Q: What does HSE06+D3(BJ) give for Nb2VS6 (Cm) (remark: doubtful)?
A: The calculated energy band gap is 0.52 eV.